| Formula | System | Functional | Remark | Result |
|---|---|---|---|---|
| β-Si3N4(0001) substrate with reactive-site densities of 6.0 NH2/nm² and 6.0 NH/nm² | reaction N-SiH2(NEt2)* + NH3 → N-SiH2(NH2)* + HNEt2 (co-reactant's ligand exchange; following N-H* + SiH2(NEt2)2 → N-SiH2(NEt2)* + HNEt2; the grafted Si is bonded to one NH of the surface), surface supercell of 1.50 nm² | r2SCAN+rVV10 | - | Bader partial charge of the reacting silicon atom at the transition state 3.00 e; Bader partial charge of the reacting hydrogen atom at the transition state 0.50 e |
| amorphous SiO2 with 4.1 OH per nm² | reaction O-[C5H13O2Si]* + MoOCl4 → O-MoCl4(O[C5H13O2Si])* at a full inhibitor layer of trimethoxy(propyl)silane (bound by Si(nPr)(OMe)3 + H* → SiC5H13O2* + CH4O; 2.8 per nm²), less one molecule per cell,, 1.45 nm² cell | r2SCAN+rVV10 | an unconfirmed saddle; one patch of a glass that a learned potential made; the slab has a lower form | atoms-in-molecules (AIM) charge of the reacting Si atom at the transition state 3.18 e; atoms-in-molecules (AIM) charge of the reacting Mo atom at the transition state 2.41 e |
| a-Al2O3 with a surface OH coverage of 7.2 per nm² | reaction O-[C6H15Si]* + MoO2Cl2 → O-MoOCl2(O[C6H15Si])* at a full inhibitor layer of butyl(dimethylamino)dimethylsilane (bound by SiMe2(nBu)(NMe2) + H* → SiC6H15* + C2H7N; 2.7 per nm²), supercell area of 1.11 nm² | r2SCAN+rVV10 | an unconfirmed saddle; one patch of a glass that a learned potential made; the slab has a lower form | atoms-in-molecules (AIM) charge of the reacting Si atom at the transition state 3.04 e; atoms-in-molecules (AIM) charge of the reacting Mo atom at the transition state 2.47 e |
| clean platinum (111) surface | reaction Si(nPr)(OMe)3 → Si(nPr)(OMe)2* + OMe* (Si(nPr)(OMe)3 = trimethoxy(propyl)silane), supercell area of 1.07 nm² | r2SCAN+rVV10 | its electronic state is in doubt | atoms-in-molecules (AIM) charge of the reacting Si atom at the transition state 2.89 e; atoms-in-molecules (AIM) charge of the reacting O atom at the transition state -1.06 e |
| clean molybdenum (110) surface | reaction Si(OH)(OtBu)3 → Si(OH)(OtBu)2* + OtBu* (Si(OH)(OtBu)3 = tris(tert-butoxy)(hydroxy)silane), supercell area of 1.12 nm² | r2SCAN+rVV10 | crowded by its periodic images | atoms-in-molecules (AIM) charge of the reacting Si atom at the transition state 2.17 e; atoms-in-molecules (AIM) charge of the reacting O atom at the transition state -1.25 e |